DFT results

W solute at the bcc Mo Σ5 (001) twist grain boundary, one segregated atom for every 0.99 nm² of boundary by RPBE (remark: only its sign in r2SCAN was checked against measurements) => Rice-Wang change in work of separation per solute atom, solute at its most stable site on either fracture surface (negative if embrittling) -0.02 eV
[VO4]3− in water, tetrahedral coordination, spin singlet by ωB97M-V/SMD//B3LYP-D4 with 12 explicit outer waters => mean IAO-derived total charge carried by the outer-shell waters -0.94 e
isolated Co atom on suspended defect-free graphene, strained 4% biaxially in tension by rev-vdW-DF2 on r2SCAN+rVV10 geometries (remark: not checked against measurements) => through-plane migration barrier across the sheet from the landing site 4.52 eV
sublimation 1/2 Ti2(OiPr)4Cl4(s) → TiC6Cl2H14O2(g), molecular crystal, space group P21/c, Z = 2 in the primitive cell by r2SCAN-D4//rev-vdW-DF2 (remark: the same calculation in rev-vdW-DF2 missed its lab check on differences between like compounds) => vibrationless sublimation energy Δ_subE at 0 K 102.8 kJ mol⁻¹, ΔH_sub(298 K) 97.6 kJ mol⁻¹
interstitial H in amorphous InGaZnO4 of low density (5.24 g/cm³), mean over 5 sites with 2 Zn around the site by HSE06 hybrid DFT (remark: a learned potential made the glass; not checked against measurements; in r2SCAN it would probably ionise first at some sites) => min. hopping barrier (single hop), H moving among metals, charge state -1 0.70 eV
reaction of adsorbed cyclo[CCCHCHCHCH] with adsorbed O to adsorbed cyclo[CCCCHCHCH] and OH on Rh(211) by harmonic transition-state theory on optB88-vdW//rev-vdW-DF2 (remark: the same calculation in rev-vdW-DF2 missed its lab check on barriers) => log10 of the forward rate constant in s⁻¹ at 200 °C, per site at unit coverages -1.9, log10 of the forward rate constant in s⁻¹ at 300 °C, per site at unit coverages 0.8, log10 of the forward rate constant in s⁻¹ at 400 °C, per site at unit coverages 2.7, common logarithm of the rate constant of the back reaction in s⁻¹ per site, at 300 °C and unit coverages 1.0
Ru(C2H4)Cl(CO)3* dissociation into RuCl(CO)3* and C2H4* on Ru(0001) by RPBE//rev-vdW-DF2 (remark: this method puts whole depositions too far uphill; a ligand is bound by another atom than usual) => ΔE_rxn (species adsorbed separately) -0.38 eV
amorphous SiO2 with 4.1 OH groups/nm², adsorbed product of the step O-H* + O-Hf(OH)3* → (O)2Hf(OH)2* + H2O (earlier: HfCl4 binds at O-H and loses Cl as HCl, then H2O replaces the grafted group's Cl with OH, releasing HCl (three times)), at a coverage of 0.69/nm² by r2SCAN on r2SCAN+rVV10 geometries (remark: one small patch, and a learned potential made the glass; the surface is metastable, as it has a lower form; the product may have lower forms) => change in vacuum level on adsorption (after minus before) -0.44 eV
adsorbed CO on the Si-terminated (011) facet of IrSi (axes chosen so that b < a < c) by rev-vdW-DF2 => ΔZPE of adsorption 0.07 eV, net atoms-in-molecules (AIM) charge of the adsorbate -0.25 e, adsorbate-induced work function change, one adsorbate per 1.57 nm² 0.16 eV, wavenumber of the stiffest harmonic adsorbate mode 1819 cm-1
the reaction SiI2N(C(CH3)(NCH3))(CH3)* → Me-amd* + SiI2* on Co/Si-terminated CoSi(100), Me-amd: N,N'-dimethylacetamidinate by optB88-vdW//rev-vdW-DF2 (remark: the same calculation in rev-vdW-DF2 missed its lab check; further bonds break past the saddle) => activation barrier relative to the adsorbed reactant 0.12 eV
a-Al2O3/a-SiO2 stack, O atom (bonded to 3 Al at 1.80 to 1.87 Å; 2.7 Å from the defect's centre; 4.6 Å into the amorphous Al2O3 from the interface) at an O vacancy (charge +2; 4.4 Å into the amorphous Al2O3 from the interface) in a stack by PBEsol ΔSCF on HSE06 geometries (remark: atoms' shifts narrowly missed their lab check; one small model of the interface; includes a wider rearrangement of the stack) => ΔEB(O 1s) referenced to the average line position inside the a-Al2O3 layer without the defect 1.67 eV, ΔE_init(O 1s) relative to the mean binding energy inside defect-free a-Al2O3 1.76 eV, O 1s CLS, screening part (ref. mean line inside defect-free a-Al2O3) -0.09 eV
TaN [P-6m2], interstitial H, under 1 bar of H2, if no compound forms by r2SCAN meta-GGA (remark: not checked against measurements) => base-10 logarithm of the solid solubility of hydrogen at 100 °C in atoms per matrix atom -17.8, base-10 logarithm of the solid solubility of hydrogen at 400 °C in atoms per matrix atom -11.6, base-10 logarithm of the solid solubility of hydrogen at 800 °C in atoms per matrix atom -8.8
hydroxylated α-Al2O3(0001) (15.3 bridging OH/nm²), surface Al atom (bonded to 5 O; 1.4 Å below the adsorbate-free surface's top heavy atom) beside the adsorbed product of the step O-MoF5* + H2O → O-MoF4(OH)* + HF (earlier: MoF6 binds at O-H and loses F as HF), at a coverage of 0.73/nm² by r2SCAN ΔSCF on r2SCAN+rVV10 geometries (remark: its lab check passed, but had no case like this; its calibration, in a metal, may not carry over; the product may have lower forms) => aluminum 2p3/2 ionisation energy referred to the adsorbate-free surface's vacuum level after calibration against a single measured line 78.05 eV
β-Si3N4(0001) with 6.0 NH2 and 6.0 NH per nm², band of the twist of NH2 bonded to Hf and Si (mixed with the rock of NH2 bonded to Hf and Si; 2 modes per cell) at the reacting site after the step N-H* + Hf(OMe)4 → N-Hf(OMe)3* + MeOH, 1.5 nm² cell by DFT (PBEsol) (remark: not checked against measurements; the product may have lower forms; rough, from few k-points) => infrared band strength per cell, summed over the two in-plane axes 200 km/mol
monoclinic HfO2 [P21/c], Ta on Hf's site, charge -1, spin 1, about C1 symmetry, nucleus: O with 2 Hf at 2.00 to 2.07 Å and 1 Ta at 2.11 Å, 2.11 Å from the atom with the most spin by PBEsol on HSE06 geometries => ¹⁷O isotropic hyperfine coupling constant 3.38 MHz, axial component of the ¹⁷O hyperfine tensor, (A∥ − A_iso)/2 -1.51 MHz, oxygen-17 quadrupole coupling constant (QCC) -1.61 MHz, Voronoi spin population of the atom 0.082 electrons
the gas-phase ion-pair formation e⁻ + Hf(MeCp)(NMe2)3 → Hf(MeCp)(NMe2)2⁺ + NMe2⁻ + e⁻ by r2SCAN-D4//ωB97X-D3(BJ) (remark: not checked against measurements) => thermochemical reaction threshold ΔE(0 K) 8.45 eV